First-principles data

Calculations on Rh5MnS8 (space group F-43m) with r2SCAN yield a field gradient Vzz (Mn) of 0.00 ×10²¹ V/m². With r2SCAN, we obtain for AgCo4La8 (space group C2/m) a field gradient Vzz (Ag) of -19.2 ×10²¹ V/m² and a field gradient's asymmetry (Ag) of 0.26. Calculations on Fe10OF19 (space group Amm2) with r²SCAN+U yield a field gradient Vzz (O) of -4.55 ×10²¹ V/m², a field gradient's asymmetry (O) of 0.47, a quadrupole coupling size (O) of 2.82 MHz and a highest NQR line (O) of 0.812 MHz. Calculations on CoK2P4O12 (space group Cc) with r²SCAN+U yield a field gradient Vzz (Co) of 9.42 ×10²¹ V/m², a field gradient's asymmetry (Co) of 0.17, a quadrupole coupling size (Co) of 95.6 MHz and a highest NQR line (Co) of 20.4 MHz.